At the r²SCAN level, B bound to the Mo vacancy in Mo3Si (Pm-3n) (remark: not checked against measurements) shows a log10 of the vacancy concentration per host atom required to trap 50% of the B at 100 °C of -46.0, a log10 of the vacancy concentration per host atom required to trap 50% of the B at 400 °C of -25.7 and a log10 of the vacancy concentration per host atom required to trap 50% of the B at 800 °C of -16.3. According to PBEsol on rescaled r2SCAN geometries, B bound to the V vacancy in V2N (P-31m) (remark: not checked against measurements; the lowest interstitial has a host atom off its site, which may take a high barrier to reach; in the undisturbed crystal it would dissolve less, bind to vacancies more strongly and perhaps move faster) has a log10 of the vacancy concentration per host atom required to trap 50% of the B at 100 °C of -7.5, a log10 of the vacancy concentration per host atom required to trap 50% of the B at 400 °C of -4.6 and a log10 of the vacancy concentration per host atom required to trap 50% of the B at 800 °C of -3.2. At the r²SCAN level, B bound to the Al vacancy in V2AlC (P6_3/mmc) (remark: not checked against measurements) shows a log10 of the vacancy concentration per host atom required to trap 50% of the B at 100 °C of -37.3, a log10 of the vacancy concentration per host atom required to trap 50% of the B at 400 °C of -21.4 and a log10 of the vacancy concentration per host atom required to trap 50% of the B at 800 °C of -14.1. At the RPBE on rescaled r2SCAN geometries level, B bound to the Mo vacancy in MoSi2 (I4/mmm) (remark: not checked against measurements) shows a log10 of the vacancy concentration per host atom required to trap 50% of the B at 100 °C of -9.8, a log10 of the vacancy concentration per host atom required to trap 50% of the B at 400 °C of -5.9 and a log10 of the vacancy concentration per host atom required to trap 50% of the B at 800 °C of -4.1.